Compound & Space group & Case & Method & Remark & Result \\
\hline
HfSn3S8 & Cm & - & HSE06+D3(BJ) & - & calculated band-gap energy 2.01 eV \\
Y₂ScRh₃ & - & film with its surfaces parallel to the (010) planes, about 14 Å thick ({110} on the underlying cubic axes), with Ir for the outermost Rh & GGA-PBEsol & - & vacuum work function 3.49 eV \\
Zr₂VN₂ & C2/m & (110) slab, 16.4 Å film & r²SCAN & - & DOS within ~0.2 eV of EF 0.492 states/eV per atom \\
In₃AlP₂Sb₂ & P1 & gallium dopant on an aluminum site (Ga_{Al}) (next to 3 P and 1 Sb), 1 in 4 & GGA-PBEsol & doubtful: it includes the strain energy of another functional's geometry & substitution energy 0.33 eV \\
PdSe₆Br₂ & P1̄ & sulfur dopant on a bromine site (S_{Br}), 1 in 6 & DFT-LDA & doubtful: it includes the strain energy of another functional's geometry & substitution energy 1.10 eV \\
YIrZn4 & F-43m & neutral Ir vacancy, 24-atom cell, from the pure elements & r2SCAN+rVV10 & doubtful & defect formation enthalpy ΔHf 3.07 eV \\
CsRbSn2Bi2 & Cm & - & r²SCAN & - & mixing enthalpy with respect to P63mc CsSnBi and P63mc RbSnBi 1.952 meV per atom \\
WMoO6 & Pm & sheet, 1 layer & HSEsol & doubtful & electron affinity χ 6.88 eV \\